Computed values

a 6-atom Au cluster on bare TiN(111), ending in Ti, lowest form found, unreacted with the surface
functional: RPBE
remark: the same calculation in r2SCAN+rVV10 missed its lab check; a larger cell may hold a lower, longer shape; the program warned about an electronic state; the slab's magnetism may be an artefact
binding energy per atom against isolated adatoms (positive if bound): -0.06 eV
energy to detach one atom as an isolated adatom: -0.09 eV

niobium cluster containing 5 atoms, supported on tungsten(110), putative global minimum, unreacted with the surface
functional: r2SCAN+rVV10
remark: this method missed its lab check
binding energy per atom against isolated adatoms (positive if bound): 0.42 eV
energy to detach one atom as an isolated adatom: 0.44 eV
energy per atom relative to the bulk metal: 0.02 eV
binding energy per atom against free atoms (positive if bound): 6.74 eV
energy to split into adsorbed clusters of 3 and 2 atoms: 0.66 eV

a 5-atom In cluster on monolayer h-BN, lowest form found, unreacted with the surface
functional: PBEsol
remark: the same calculation in r2SCAN+rVV10 missed its lab check
binding energy per atom against isolated adatoms (positive if bound): 1.35 eV
energy to detach one atom as an isolated adatom: 1.83 eV
binding energy per atom against free atoms (positive if bound): 1.57 eV
energy to split into adsorbed clusters of 3 and 2 atoms: 2.49 eV

Mo_5 adsorbed on Cl-covered α-cristobalite SiO$_{2}$(101) (4.9 Cl/nm²), putative global minimum, unreacted with the surface
functional: rev-vdW-DF2
remark: the same calculation in r2SCAN+rVV10 missed its lab check; rests on an intact structure that is metastable against reacting with the surface
binding energy per atom against isolated adatoms (positive if bound): 3.22 eV
energy to detach one atom as an isolated adatom: 3.65 eV
energy per atom relative to the bulk metal: 3.30 eV
binding energy per atom against free atoms (positive if bound): 3.46 eV
energy to split into adsorbed clusters of 3 and 2 atoms: 4.79 eV

Re_5 cluster on graphene, putative global minimum, unreacted with the surface
functional: rev-vdW-DF2
remark: the same calculation in r2SCAN+rVV10 missed its lab check
binding energy per atom against isolated adatoms (positive if bound): 4.17 eV
energy to detach one atom as an isolated adatom: 5.86 eV
energy per atom relative to the bulk metal: 3.72 eV
binding energy per atom against free atoms (positive if bound): 4.36 eV
energy to split into adsorbed clusters of 3 and 2 atoms: 5.70 eV

supported Pt_6 cluster on bare AlN(10$\bar{1}$0), putative global minimum, unreacted with the surface
functional: r2SCAN+rVV10
remark: this method missed its lab check; a larger cell may hold a lower, longer shape
binding energy per atom against isolated adatoms (positive if bound): 0.89 eV
energy to detach one atom as an isolated adatom: 1.21 eV
energy per atom relative to the bulk metal: 0.99 eV
binding energy per atom against free atoms (positive if bound): 5.12 eV
energy to split into adsorbed clusters of 4 and 2 atoms: 1.98 eV
energy to split into adsorbed clusters of 3 and 3 atoms: 2.04 eV

Ir3/Ir(111), putative global minimum, unreacted with the surface
functional: PBEsol
remark: the same calculation in r2SCAN+rVV10 missed its lab check
binding energy per atom against isolated adatoms (positive if bound): 0.69 eV
energy to detach one atom as an isolated adatom: 1.22 eV
energy per atom relative to the bulk metal: 1.55 eV
binding energy per atom against free atoms (positive if bound): 6.83 eV

a 2-atom Ru cluster on bare MgO(100), lowest form found, unreacted with the surface
functional: HSE06+D3(BJ)//r2SCAN+rVV10
remark: the same calculation in r2SCAN+rVV10 missed its lab check
binding energy per atom against isolated adatoms (positive if bound): 1.06 eV
energy to detach one atom as an isolated adatom: 2.13 eV
binding energy per atom against free atoms (positive if bound): 2.36 eV

Ir3 cluster adsorbed on monolayer WSe$_{2}$, putative global minimum, unreacted with the surface
functional: r2SCAN+rVV10
remark: this method missed its lab check
binding energy per atom against isolated adatoms (positive if bound): 1.24 eV
energy per atom relative to the bulk metal: 3.80 eV
binding energy per atom against free atoms (positive if bound): 3.78 eV

a 3-atom Pt cluster on Ru(0001), lowest form found, unreacted with the surface
functional: PBEsol
remark: the same calculation in r2SCAN+rVV10 missed its lab check
binding energy per atom against isolated adatoms (positive if bound): 0.31 eV
energy to detach one atom as an isolated adatom: 0.64 eV
energy per atom relative to the bulk metal: 0.27 eV

cluster of 4 Ni atoms on adsorbate-free tetragonal W$_{2}$N(001) isostructural with β-Mo$_{2}$N, putative global minimum, unreacted with the surface
functional: RPBE
remark: the same calculation in r2SCAN+rVV10 missed its lab check; rests on an intact structure that is metastable against reacting with the surface; the surface is metastable, as it has a lower form
binding energy per atom against isolated adatoms (positive if bound): -0.03 eV
energy to detach one atom as an isolated adatom: -0.09 eV
energy per atom relative to the bulk metal: 0.25 eV
binding energy per atom against free atoms (positive if bound): 3.88 eV
energy to split into adsorbed clusters of 2 and 2 atoms: 0.93 eV

a 3-atom Ti cluster on θ-TaN(0001), with a full layer of NH in the places of the next N, lowest form found, including any reaction with the surface
functional: RPBE
remark: the same calculation in r2SCAN+rVV10 missed its lab check; it reacts with the surface, and a lower structure may well be missing; an idealized termination
binding energy per atom against isolated adatoms (positive if bound): 0.19 eV
energy per atom relative to the bulk metal: -1.54 eV
binding energy per atom against free atoms (positive if bound): 6.35 eV

platinum cluster containing 6 atoms, supported on copper(111), putative global minimum, unreacted with the surface
functional: RPBE
remark: the same calculation in r2SCAN+rVV10 missed its lab check; a larger cell may hold a lower, longer shape
binding energy per atom against isolated adatoms (positive if bound): 0.54 eV
energy to detach one atom as an isolated adatom: 1.12 eV
energy per atom relative to the bulk metal: 0.46 eV
binding energy per atom against free atoms (positive if bound): 4.37 eV
energy to split into adsorbed clusters of 4 and 2 atoms: 1.51 eV
energy to split into adsorbed clusters of 3 and 3 atoms: 1.14 eV

a 2-atom Rh cluster on bare β-Si3N4(0001), lowest form found, unreacted with the surface
functional: rev-vdW-DF2
remark: the same calculation in r2SCAN+rVV10 missed its lab check; the surface is metastable, as it has a lower form
binding energy per atom against isolated adatoms (positive if bound): 0.18 eV
energy to detach one atom as an isolated adatom: 0.36 eV
energy per atom relative to the bulk metal: 0.60 eV
binding energy per atom against free atoms (positive if bound): 5.51 eV

adsorbed titanium cluster of 5 atoms on clean α-Al$_{2}$O$_{3}$(0001), putative global minimum, unreacted with the surface
functional: r2SCAN+rVV10
remark: this method missed its lab check; a much lower form may have been missed
binding energy per atom against isolated adatoms (positive if bound): 0.60 eV
energy to detach one atom as an isolated adatom: 0.81 eV
energy per atom relative to the bulk metal: 0.90 eV
binding energy per atom against free atoms (positive if bound): 3.97 eV
energy to split into adsorbed clusters of 3 and 2 atoms: 0.73 eV

5-atom W cluster on the bare, p(2×2)-reconstructed Si(100) surface with buckled dimers, putative global minimum, unreacted with the surface
functional: r2SCAN+rVV10
remark: this method missed its lab check; may include a change of the surface itself; an atom lies within the surface; a larger cell may hold a lower, longer shape; rests on an intact structure that is metastable against reacting with the surface; the flat form isn't level
binding energy per atom against isolated adatoms (positive if bound): 0.65 eV
energy to detach one atom as an isolated adatom: 0.41 eV

Rh 2-atom cluster on dimerized Ge(100)-(2×1) carrying a single H on every dimer atom, lowest-energy isomer located, incl. any surface reaction
functional: HSE06+D3(BJ)//r2SCAN+rVV10
remark: the same calculation in r2SCAN+rVV10 missed its lab check; may include a change of the surface itself; it reacts with the surface, and a lower structure may well be missing
binding energy per atom against isolated adatoms (positive if bound): 0.60 eV
binding energy per atom against free atoms (positive if bound): 4.04 eV

supported Mn_4 cluster on bare GaN(10$\bar{1}$0), putative global minimum, unreacted with the surface
functional: r2SCAN+rVV10
remark: this method missed its lab check; a much lower form may have been missed; the flat form isn't level
binding energy per atom against isolated adatoms (positive if bound): 0.25 eV
energy to detach one atom as an isolated adatom: 0.72 eV
binding energy per atom against free atoms (positive if bound): 2.76 eV
energy to split into adsorbed clusters of 2 and 2 atoms: 0.68 eV

a 3-atom W cluster on Ag(111), lowest form found, unreacted with the surface
functional: RPBE
remark: the same calculation in r2SCAN+rVV10 missed its lab check; rests on an intact structure that is metastable against reacting with the surface
binding energy per atom against isolated adatoms (positive if bound): 2.52 eV
energy to detach one atom as an isolated adatom: 4.07 eV
energy per atom relative to the bulk metal: 3.28 eV
binding energy per atom against free atoms (positive if bound): 4.37 eV

indium cluster containing 2 atoms, supported on molybdenum(110), putative global minimum, unreacted with the surface
functional: r2SCAN+rVV10
remark: this method missed its lab check
binding energy per atom against isolated adatoms (positive if bound): 0.13 eV
energy to detach one atom as an isolated adatom: 0.26 eV
binding energy per atom against free atoms (positive if bound): 3.47 eV

a 6-atom Ag cluster on bare monoclinic HfO2(-111), lowest form found, unreacted with the surface
functional: r2SCAN+rVV10
remark: this method missed its lab check
binding energy per atom against isolated adatoms (positive if bound): 1.12 eV
energy to detach one atom as an isolated adatom: 1.66 eV
energy per atom relative to the bulk metal: 1.07 eV
binding energy per atom against free atoms (positive if bound): 2.10 eV
energy to split into adsorbed clusters of 4 and 2 atoms: 1.02 eV
energy to split into adsorbed clusters of 3 and 3 atoms: 1.81 eV

supported Ir_4 cluster on bare ZrN(100), putative global minimum, unreacted with the surface
functional: r2SCAN+rVV10
remark: this method missed its lab check
binding energy per atom against isolated adatoms (positive if bound): 0.68 eV
energy per atom relative to the bulk metal: 1.16 eV
binding energy per atom against free atoms (positive if bound): 6.42 eV
energy to split into adsorbed clusters of 2 and 2 atoms: 1.55 eV

2-atom gold cluster on the bare (001) face of β-Mo$_{2}$N, putative global minimum, unreacted with the surface
functional: RPBE
remark: the same calculation in r2SCAN+rVV10 missed its lab check
binding energy per atom against isolated adatoms (positive if bound): -0.60 eV
energy to detach one atom as an isolated adatom: -1.20 eV
energy per atom relative to the bulk metal: 0.15 eV
binding energy per atom against free atoms (positive if bound): 2.31 eV

2-atom Ag nucleus on a substrate-free MoS$_{2}$ monolayer with one S vacancy for every 16 top S sites, putative global minimum, unreacted with the surface
functional: rev-vdW-DF2
remark: the same calculation in r2SCAN+rVV10 missed its lab check; each separated part has a vacancy of its own; a much lower form may have been missed; a cluster changed between flat and heaped in this method; the flat form isn't level
binding energy per atom against isolated adatoms (positive if bound): -0.57 eV
energy to detach one atom as an isolated adatom: -1.15 eV

supported Ag_4 cluster on bare GaAs(110), putative global minimum, unreacted with the surface
functional: rev-vdW-DF2
remark: the same calculation in r2SCAN+rVV10 missed its lab check; the flat form isn't level
binding energy per atom against isolated adatoms (positive if bound): 0.49 eV
energy per atom relative to the bulk metal: 0.66 eV
binding energy per atom against free atoms (positive if bound): 2.10 eV
energy to split into adsorbed clusters of 2 and 2 atoms: 0.23 eV

bismuth cluster containing 5 atoms, supported on titanium(0001), putative global minimum, unreacted with the surface
functional: RPBE
remark: the same calculation in r2SCAN+rVV10 missed its lab check; the slab's magnetism may be an artefact
binding energy per atom against isolated adatoms (positive if bound): -0.02 eV
energy to detach one atom as an isolated adatom: -0.11 eV
binding energy per atom against free atoms (positive if bound): 3.58 eV
energy to split into adsorbed clusters of 3 and 2 atoms: -0.25 eV